{"compound": "LiAlTiO4", "space_group": "Imma, no. 74", "method": "HSEsol", "static dielectric constant ε0": 70.9}
{"compound": "Na2TiF6", "space_group": "R3", "method": "DFT (r2SCAN)", "static dielectric constant ε0": 5.0}
{"compound": "Na6Cu3Ti2GeO12", "space_group": "P-1, no. 2", "method": "r²SCAN+U, with HSE06's ε∞", "static dielectric constant ε0": 18.8}
{"compound": "CsHgScTeSe2", "space_group": "Cmcm", "method": "HSEsol", "static dielectric constant ε0": 16.8}
{"compound": "BAsO3", "space_group": "P2_12_12_1, no. 19", "method": "DFT (r2SCAN)", "static dielectric constant ε0": 5.0}
{"compound": "KNa2AlF6", "space_group": "R3, no. 146", "method": "DFT (r2SCAN)", "static dielectric constant ε0": 6.7}
{"compound": "Pb2Y3SbTe8", "space_group": "C2/m, no. 12", "method": "r²SCAN+rVV10", "static dielectric constant ε0": 31.0}
{"compound": "HfW2O8", "space_group": "P2_13, no. 198", "method": "r²SCANh", "static dielectric constant ε0": 10.0}